{"formula": "α-quartz SiO2", "sg": "P3221", "case": "P on Si's site next to P on Si's site, charge +1, spin 1/2, about C1 symmetry, nucleus: O with 1 P at 1.56 Å and 1 Si at 1.65 Å, 1.56 Å from the atom with the most spin", "xc": "HSE06", "remark": "this charge is never the stable one", "isotropic part of the ¹⁷O hyperfine tensor [MHz]": -28.6, "axial component of the ¹⁷O hyperfine tensor, (A∥ − A_iso)/2 [MHz]": -7.68, "electric quadrupole interaction constant eQV_zz/h of O-17 [MHz]": -7.75, "η_EFG": 0.28, "∫(ρ↑ − ρ↓) dV over the atom's Voronoi cell [electrons]": 0.042, "PAW-sphere s spin population of the atom [electrons]": 0.003}
{"formula": "InGaZnO4", "sg": "P2/m", "case": "Se on O's site, Ga and Zn ordered in rows, charge +1, spin 1/2, on the O site with 2 Ga and 2 Zn at a mean 2.03 Å, about Cs symmetry, nucleus: O with 2 Ga at 1.88 Å and 1 Zn at 2.03 Å, 2.92 Å from the atom with the most spin", "xc": "PBEsol on HSE06 geometries", "remark": "this charge is never the stable one", "isotropic part of the ¹⁷O hyperfine tensor [MHz]": -20.6, "axial component of the ¹⁷O hyperfine tensor, (A∥ − A_iso)/2 [MHz]": -7.22, "electric quadrupole interaction constant eQV_zz/h of O-17 [MHz]": 6.32, "∫(ρ↑ − ρ↓) dV over the atom's Voronoi cell [electrons]": 0.046}
{"formula": "monoclinic hafnium(IV) oxide", "sg": "P21/c, no. 14", "case": "point defect V_O, charge -2, spin 1, on the O site with 4 Hf at a mean 2.20 Å, about C1 symmetry, nucleus: O with 4 Hf at 2.12 to 2.25 Å, 2.25 Å from the atom with the most spin", "xc": "r2SCAN on HSE06 geometries", "remark": "the ground state is unsure; in a test radical the isotropic part was over 25% off the all-electron value", "isotropic part of the ¹⁷O hyperfine tensor [MHz]": -9.30, "axial component of the ¹⁷O hyperfine tensor, (A∥ − A_iso)/2 [MHz]": -2.44}
{"formula": "Si2N2O", "sg": "Cmc21", "case": "vacancy of N, charge 0, spin 1/2, about C1 symmetry, nucleus: O with 2 Si at 1.63 to 1.64 Å, 3.88 Å from the atom with the most spin", "xc": "HSE06", "remark": "a lower, rearranged state exists; the state is in doubt", "isotropic part of the ¹⁷O hyperfine tensor [MHz]": -27.8, "axial component of the ¹⁷O hyperfine tensor, (A∥ − A_iso)/2 [MHz]": -2.24, "electric quadrupole interaction constant eQV_zz/h of O-17 [MHz]": -5.60, "η_EFG": 0.06, "∫(ρ↑ − ρ↓) dV over the atom's Voronoi cell [electrons]": 0.015, "PAW-sphere s spin population of the atom [electrons]": 0.003}
{"formula": "alpha-aluminum(III) oxide", "sg": "R-3c, no. 167", "case": "point defect Al_i, charge -2, spin 1/2, about C3 symmetry, nucleus: O with 4 Al at 1.82 to 2.00 Å, 3.67 Å from the atom with the most spin, mean of 3 alike", "xc": "DD-PBE0 on HSE06 geometries", "remark": "the state is in doubt", "isotropic part of the ¹⁷O hyperfine tensor [MHz]": -1.65, "axial component of the ¹⁷O hyperfine tensor, (A∥ − A_iso)/2 [MHz]": -0.28, "electric quadrupole interaction constant eQV_zz/h of O-17 [MHz]": 2.22, "∫(ρ↑ − ρ↓) dV over the atom's Voronoi cell [electrons]": 0.002}
{"formula": "anatase titanium(IV) oxide", "case": "point defect Cu_Ti, charge +2, spin 5/2, about Cs symmetry, nucleus: O with 3 Ti at 1.91 to 2.03 Å, 3.88 Å from the atom with the most spin, mean of 2 alike", "xc": "r2SCAN on HSE06 geometries", "remark": "a lower, rearranged state exists; in a test radical the isotropic part was over 25% off the all-electron value", "isotropic part of the ¹⁷O hyperfine tensor [MHz]": -2.89, "axial component of the ¹⁷O hyperfine tensor, (A∥ − A_iso)/2 [MHz]": -1.97}
{"formula": "monoclinic gallium sesquioxide", "case": "point defect Ni_Ga, charge -1, spin 1, on the Ga site with 6 O at a mean 2.00 Å, about Cs symmetry, nucleus: O with 3 Ga at 1.84 to 2.03 Å and 1 Ni at 2.13 Å, 2.13 Å from the atom with the most spin, mean of 2 alike", "xc": "PBEsol on HSE06 geometries", "isotropic part of the ¹⁷O hyperfine tensor [MHz]": -21.6, "axial component of the ¹⁷O hyperfine tensor, (A∥ − A_iso)/2 [MHz]": -5.20, "electric quadrupole interaction constant eQV_zz/h of O-17 [MHz]": -2.86, "∫(ρ↑ − ρ↓) dV over the atom's Voronoi cell [electrons]": 0.056}
{"formula": "wurtzite zinc monoxide", "case": "(V_Zn–N_O) defect complex, charge 0, spin 1/2, about C1 symmetry, nucleus: O with 4 Zn at 1.96 to 2.02 Å, 3.0 Å from the atom with the most spin", "xc": "PBEsol on HSE06 geometries", "remark": "this charge is never the stable one", "isotropic part of the ¹⁷O hyperfine tensor [MHz]": -15.9, "axial component of the ¹⁷O hyperfine tensor, (A∥ − A_iso)/2 [MHz]": -3.62, "electric quadrupole interaction constant eQV_zz/h of O-17 [MHz]": -0.38, "∫(ρ↑ − ρ↓) dV over the atom's Voronoi cell [electrons]": 0.023}
{"formula": "ordered Hf0.5Zr0.5O2", "sg": "Pc, no. 7", "case": "point defect Ti_Hf, polar orthorhombic phase, Hf and Zr in alternate (001) planes, charge -2, spin 1, about C1 symmetry, nucleus: O with 2 Zr at 2.11 to 2.18 Å, 1 Hf at 2.18 Å and 1 Ti at 2.19 Å, 2.19 Å from the atom with the most spin", "xc": "HSE06", "isotropic part of the ¹⁷O hyperfine tensor [MHz]": 2.19, "axial component of the ¹⁷O hyperfine tensor, (A∥ − A_iso)/2 [MHz]": 0.51, "electric quadrupole interaction constant eQV_zz/h of O-17 [MHz]": -1.20, "η_EFG": 0.56, "∫(ρ↑ − ρ↓) dV over the atom's Voronoi cell [electrons]": 0.030, "PAW-sphere s spin population of the atom [electrons]": -0.001}
{"formula": "bixbyite diindium trioxide", "sg": "Ia-3, no. 206", "case": "(Si_In–N_O) defect complex, charge +3, spin 1/2, on the In site with 6 O at a mean 2.19 Å, about C1 symmetry, nucleus: O with 1 Si at 1.82 Å and 3 In at 2.20 to 2.33 Å, 2.7 Å from the atom with the most spin", "xc": "DD-PBE0 on HSE06 geometries", "isotropic part of the ¹⁷O hyperfine tensor [MHz]": -10.8, "axial component of the ¹⁷O hyperfine tensor, (A∥ − A_iso)/2 [MHz]": -4.38, "electric quadrupole interaction constant eQV_zz/h of O-17 [MHz]": -2.93, "∫(ρ↑ − ρ↓) dV over the atom's Voronoi cell [electrons]": 0.025}
{"formula": "monoclinic zirconium(IV) oxide", "case": "point defect Sn_Zr, charge +1, spin 1/2, about C1 symmetry, nucleus: O with 1 Sn at 2.17 Å and 2 Zr at 2.22 to 2.27 Å, with the most spin", "xc": "DD-PBE0 on HSE06 geometries", "isotropic part of the ¹⁷O hyperfine tensor [MHz]": -42.4, "axial component of the ¹⁷O hyperfine tensor, (A∥ − A_iso)/2 [MHz]": -117, "electric quadrupole interaction constant eQV_zz/h of O-17 [MHz]": -12.7, "∫(ρ↑ − ρ↓) dV over the atom's Voronoi cell [electrons]": 0.784}
{"formula": "hexagonal lanthanum sesquioxide", "sg": "P-3m1, no. 164", "case": "(V_O–V_O) defect complex, charge -3, spin 3/2, on the O site with 4 La at a mean 2.39 Å and the O site with 4 La at a mean 2.39 Å, about C2h symmetry, nucleus: O with 6 La at 2.66 to 2.77 Å, 2.77 Å from the atom with the most spin, mean of 2 alike", "xc": "PBEsol on HSE06 geometries", "remark": "the ground state is unsure", "isotropic part of the ¹⁷O hyperfine tensor [MHz]": -1.11, "axial component of the ¹⁷O hyperfine tensor, (A∥ − A_iso)/2 [MHz]": -0.30, "electric quadrupole interaction constant eQV_zz/h of O-17 [MHz]": 0.48, "∫(ρ↑ − ρ↓) dV over the atom's Voronoi cell [electrons]": 0.021}